Task: estimate the r2SCAN+rVV10 result for GaBr2 in P-3m1.
Answer: density 4.801 g cm⁻³, mean nearest-neighbour (NN) spacing 2.736 Å, unit cell dimension a 3.806 Å, cell parameter along the c axis 6.330 Å and minimum pair distance r_min around Ga sites 2.736 Å
In experiments on GaBr2 (phase not stated), the density is 3.471 g/cm³.

Task: estimate the r2SCAN meta-GGA result for ZrBi2CaO6 in R3, #146 (under an applied pressure of 8 GPa).
Answer: atomic volume 13.9 A^3/atom

Q: What does PBEsol+DMFT give for MnGeI4 in C2/m, #12?
A: The largest long-lived d-shell local moment in the paramagnetic state is 4.877 μ_B and the largest unscreened (instantaneous) d-shell local moment is 4.889 μ_B.

Task: estimate the MACE-MPA-0 (machine-learned potential) result for Pt2VNiGe2 in P-4m2.
Answer: atomic volume 14.6 A^3/atom

Task: estimate the r2SCAN meta-GGA result for Ti3Au3Zn3Al2Ga in P-1.
Answer: unit cell dimension a 5.673 Å, b 8.723 Å, cell parameter along the c axis 8.934 Å, density 9.351 g cm⁻³ and mean nearest-neighbour (NN) spacing 2.753 Å

Q: What does r2SCAN meta-GGA give for Ti4CoCu3 in Pmm2?
A: The atomic volume is 13.9 A^3/atom.

Q: What does mBEEF give for Zn2Ta in Fd-3m, #227?
A: The density of states within about 0.2 eV of the Fermi energy is 0.383 states/eV per atom.

Task: estimate the r2SCAN+D3(BJ) result for PtSnZrSe6 in P3m1, #156 (+1% isotropic strain within the (0001) plane).
Answer: theoretical lowest direct band-gap energy E_dir 0.977 eV

Q: What does EAM (force field) give for NiCu10Al3 in P3m1?
A: The G_Hill is 22.26 GPa, the Hill-averaged Young's modulus is 61.32 GPa, the elastic tensor component C11 is 110.0 GPa, the elastic tensor component C12 is 77.51 GPa, the elastic tensor component C13 is 52.85 GPa and the elastic tensor component C33 is 165.7 GPa.

Q: What does AM05 give for VGe2 in I4/mmm (remark: doubtful: it includes the strain energy of another functional's geometry)?
A: The energy per atom referenced to the Fddd structure is 0.220 meV per atom.

Q: What does r2SCAN meta-GGA give for SnHgSe in R3m, #160?
A: The E_f is -0.17 eV per atom.

Q: What does MACE-MPA-0 (machine-learned potential) give for PdZrGe2 in P4/nmm, #129?
A: The bulk modulus B0 is 124 GPa.